Calculated properties

| compound | symmetry | method | calculated band gap [eV] |
|---|---|---|---|
| rhombohedral Y3ScO6 | R3 | HSE | 6.21 |
| triclinic CuAlCOCl4 | P-1 | HSE | 5.50 |